Computed values

1. half-monolayer O on Mo(110), (2×1) structure with O in threefold-coordinated hollow sites, one impact of a neutral 50 eV Ar atom, incident along the normal, aimed at a point 0.1 Å from the highest atom, which is O, on a line that passes 0.10 Å from O 1.1 Å above the top and 1.65 Å from Mo at the top, slab at 0 K, depths below the host's highest atom, negative above it: r2SCAN molecular dynamics (remark: one trajectory, not a mean) shortest projectile–atom distance in the 0.8 fs snapshot 3.32 angstrom, shortest projectile–atom distance in the 5 fs snapshot 2.67 angstrom, shortest projectile–atom distance in the 9.2 fs snapshot 2.04 angstrom, shortest projectile–atom distance in the 13.6 fs snapshot 1.47 angstrom, shortest projectile–atom distance in the 17.7 fs snapshot 1.21 angstrom, shortest projectile–atom distance in the 20 fs snapshot 1.27 angstrom
2. rearranged amorphous Si$_3$N$_4$ with NH$_2$ and NH groups, one impact of a neutral 5 eV Cl atom, incident along the normal, on a line that passes 1.12 Å from N 4.2 Å below the top and 0.41 Å from Si 5.2 Å below the top, slab at 0 K, depths below the host's highest atom, negative above it: r2SCAN molecular dynamics (remark: one trajectory, not a mean; a learned potential made the glass) shortest projectile–atom distance in the 74.8 fs snapshot 2.01 angstrom, shortest projectile–atom distance in the 85.3 fs snapshot 2.01 angstrom, shortest projectile–atom distance in the 131.8 fs snapshot 1.94 angstrom, shortest projectile–atom distance in the 182.8 fs snapshot 1.93 angstrom, shortest projectile–atom distance in the 253.3 fs snapshot 2.61 angstrom, shortest projectile–atom distance in the 310.3 fs snapshot 3.53 angstrom
3. rearranged form of amorphous Al2O3 with F, one impact of a neutral 50 eV Ar atom, incident along the normal, aimed at a point 0.1 Å from the highest atom, which is F, on a line that passes 0.07 Å from F 1.3 Å above the top and 0.98 Å from Al at the top, slab at 0 K, depths below the host's highest atom, negative above it: r2SCAN molecular dynamics (remark: one trajectory, not a mean; a learned potential made the glass) shortest projectile–atom distance in the 38.6 fs snapshot 2.80 angstrom, shortest projectile–atom distance in the 56.5 fs snapshot 2.33 angstrom, shortest projectile–atom distance in the 107.3 fs snapshot 2.57 angstrom, shortest projectile–atom distance in the 198 fs snapshot 2.58 angstrom, shortest projectile–atom distance in the 278.7 fs snapshot 3.36 angstrom, shortest projectile–atom distance in the 332.7 fs snapshot 3.97 angstrom
4. monolayer graphene in vacuum, one impact of a neutral 25 eV Ar atom, incident along the normal, on a line that passes 0.76 Å from C at the top and 0.86 Å from C at the top, slab at 0 K, depths below the host's highest atom, negative above it: r2SCAN molecular dynamics (remark: one trajectory, not a mean) shortest projectile–atom distance in the 74.2 fs snapshot 3.13 angstrom, shortest projectile–atom distance in the 99.3 fs snapshot 3.50 angstrom
5. Si(100)-(2×1), with one Cl on each dimer atom, one impact of a neutral 25 eV He atom, incident along the normal, aimed at a point 0.1 Å from the highest Si atom, on a line that passes 0.75 Å from Cl 1.9 Å above the top and 0.10 Å from Si at the top, slab at 0 K, depths below the host's highest atom, negative above it: r2SCAN molecular dynamics (remark: one trajectory, not a mean) shortest projectile–atom distance in the 13.4 fs snapshot 1.55 angstrom, shortest projectile–atom distance in the 15.9 fs snapshot 1.24 angstrom, shortest projectile–atom distance in the 26.3 fs snapshot 1.33 angstrom, shortest projectile–atom distance in the 29.4 fs snapshot 0.93 angstrom, shortest projectile–atom distance in the 38.7 fs snapshot 2.12 angstrom, shortest projectile–atom distance in the 49.1 fs snapshot 1.42 angstrom
6. fluorinated ($\bar{1}$11)-oriented surface of monoclinic-phase HfO$_2$ with fluorine at 18.3 atoms per square nanometre, one impact of a neutral 25 eV Br atom, incident along the normal, on a line that passes 1.14 Å from F 1.0 Å above the top and 1.30 Å from Hf 0.5 Å below the top, slab at 0 K, depths below the host's highest atom, negative above it: r2SCAN molecular dynamics (remark: one trajectory, not a mean) shortest projectile–atom distance in the 1.2 fs snapshot 3.43 angstrom, shortest projectile–atom distance in the 9.3 fs snapshot 2.84 angstrom, shortest projectile–atom distance in the 17.4 fs snapshot 2.28 angstrom, shortest projectile–atom distance in the 25.6 fs snapshot 1.84 angstrom, shortest projectile–atom distance in the 34.7 fs snapshot 1.83 angstrom, shortest projectile–atom distance in the 45.1 fs snapshot 2.08 angstrom
7. TiN(100) surface without adsorbates, one impact of a neutral 25 eV Ar atom, incident along the normal, aimed at a point 0.1 Å from the highest atom, which is N, on a line that passes 0.10 Å from N at the top and 0.10 Å from Ti 2.2 Å below the top, slab at 0 K, depths below the host's highest atom, negative above it: r2SCAN molecular dynamics (remark: one trajectory, not a mean) shortest projectile–atom distance in the 1.2 fs snapshot 3.57 angstrom, shortest projectile–atom distance in the 7.1 fs snapshot 2.92 angstrom, shortest projectile–atom distance in the 13.1 fs snapshot 2.29 angstrom, shortest projectile–atom distance in the 19.4 fs snapshot 1.77 angstrom, shortest projectile–atom distance in the 23.9 fs snapshot 1.66 angstrom, shortest projectile–atom distance in the 28.5 fs snapshot 1.79 angstrom
8. reconstructed a-SiO$_2$ surface with F, one impact of a neutral 50 eV Ar atom, incident along the normal, aimed at a point 0.1 Å from the middle of the widest gap between the top atoms, on a line that passes 1.84 Å from F 0.5 Å below the top and 1.56 Å from O 1.2 Å below the top, slab at 0 K, depths below the host's highest atom, negative above it: r2SCAN molecular dynamics (remark: one trajectory, not a mean; a learned potential made the glass) shortest projectile–atom distance in the 61.8 fs snapshot 2.07 angstrom, shortest projectile–atom distance in the 180.7 fs snapshot 2.47 angstrom, shortest projectile–atom distance in the 335.5 fs snapshot 2.45 angstrom